DFT results

Formula, Theory, Result
"Os3Pd/Os(0001), 300 °C, 100 Pa", our DFT code (PBE), lowest exchange energy with the second layer 1.20 eV; barrier of O + H 1.72 eV; barrier of OH + H 0.96 eV; log10 of the cleaning time in seconds 2.54
"Pd₃Ag/Pt(111) (ε = −1.5%, T = 120 °C)", VASP (RPBE), lowest exchange energy with the second layer 0.03 eV; M-CO stretch of atop CO 444 cm⁻¹; C-O stretch of atop CO 2058 cm⁻¹
Pt-terminated Pt/Co bilayer supported on Ir(111) at T = 150 °C, our DFT code (PBE), lowest exchange energy with the second layer 0.85 eV; M-CO stretch of atop CO 446 cm⁻¹; desorption temperature 296 K; CO coverage 0.20 ML
"Pd₃Zn/Ru(0001) (ε = +1%, T = 285 °C)", RPBE, lowest exchange energy with the second layer 1.81 eV; CO adsorption energy -1.19 eV